Calculated properties

Co2GeO3 (P-1) was studied in HSE06, where its optical dielectric constant equals 5.04, its optical index n equals 2.24, its birefringence equals 0.274, its sub-bandgap reflectance equals 0.147 and its electronic polarizability equals 10.3 Å³ per formula unit.